1. beta-gallia, point defect Cd_Ga, energetically preferred configuration in each charge state: DD-r²SCAN (remark: the supercell may bias an open shell's anisotropy; not checked against measurements) lowest principal value of the defect elastic dipole, q = +1, Fermi energy at the valence-band maximum (expansion positive) 9.9 eV, middle eigenvalue of the elastic dipole tensor, charge state +1, EF at the valence band maximum (positive for lattice expansion) 16.2 eV, highest elastic dipole principal value for the defect with charge +1, Fermi level at the top of the valence band (expansion positive) 16.7 eV
2. rutile GeO2 (P42/mnm), Cr on Ge's site, in its lowest form at each charge: r2SCAN (remark: the supercell may bias an open shell's anisotropy; not checked against measurements) lowest principal value of the defect elastic dipole, q = -1, Fermi energy at the valence-band maximum (expansion positive) 2.2 eV, middle eigenvalue of the elastic dipole tensor, charge state -1, EF at the valence band maximum (positive for lattice expansion) 6.8 eV, highest elastic dipole principal value for the defect with charge -1, Fermi level at the top of the valence band (expansion positive) 7.1 eV
3. wurtzite AlN (P63mc), Ca on Al's site next to Si on Al's site, in its lowest form at each charge: HSE06 (remark: not checked against measurements) lowest principal value of the defect elastic dipole, q = +1, Fermi energy at the valence-band maximum (expansion positive) 7.4 eV, middle eigenvalue of the elastic dipole tensor, charge state +1, EF at the valence band maximum (positive for lattice expansion) 11.1 eV, highest elastic dipole principal value for the defect with charge +1, Fermi level at the top of the valence band (expansion positive) 14.3 eV
4. monoclinic ZrO2 (P21/c), Sr on Zr's site next to interstitial H, in its lowest form at each charge: r2SCAN (remark: not checked against measurements) lowest principal value of the defect elastic dipole, q = -1, Fermi energy at the valence-band maximum (expansion positive) 15.5 eV, middle eigenvalue of the elastic dipole tensor, charge state -1, EF at the valence band maximum (positive for lattice expansion) 20.4 eV, highest elastic dipole principal value for the defect with charge -1, Fermi level at the top of the valence band (expansion positive) 25.1 eV
5. cubic carbon (Fd-3m), Sn_C–O_C, energetically preferred configuration in each charge state: r2SCAN lowest principal value of the defect elastic dipole, q = -1, Fermi energy at the valence-band maximum (expansion positive) 21.8 eV, middle eigenvalue of the elastic dipole tensor, charge state -1, EF at the valence band maximum (positive for lattice expansion) 61.5 eV, highest elastic dipole principal value for the defect with charge -1, Fermi level at the top of the valence band (expansion positive) 83.6 eV
6. monoclinic hafnium dioxide, Ti_Hf–S_O, energetically preferred configuration in each charge state: DD-r²SCAN (remark: the supercell may bias an open shell's anisotropy; not checked against measurements) lowest principal value of the defect elastic dipole, q = -1, Fermi energy at the valence-band maximum (expansion positive) 0.3 eV, middle eigenvalue of the elastic dipole tensor, charge state -1, EF at the valence band maximum (positive for lattice expansion) 14.9 eV, highest elastic dipole principal value for the defect with charge -1, Fermi level at the top of the valence band (expansion positive) 18.7 eV
7. α-aluminium oxide (R-3c), v_O–Zn_Al, energetically preferred configuration in each charge state: DD-r²SCAN (remark: not checked against measurements) lowest principal value of the defect elastic dipole, q = -1, Fermi energy at the valence-band maximum (expansion positive) -0.2 eV, middle eigenvalue of the elastic dipole tensor, charge state -1, EF at the valence band maximum (positive for lattice expansion) 4.6 eV, highest elastic dipole principal value for the defect with charge -1, Fermi level at the top of the valence band (expansion positive) 10.5 eV
8. zinc-blende GaAs (F-43m), Na on Ga's site, in its lowest form at each charge: DD-r²SCAN (remark: the spin is unsure) lowest eigenvalue of the elastic dipole tensor in charge state 0 (positive for lattice expansion) 5.0 eV, second-largest principal component of the elastic dipole tensor for charge state 0 (positive if the defect expands the lattice) 6.1 eV, highest principal component of the elastic dipole tensor, P_max (charge state 0, positive for expansion of the host) 8.3 eV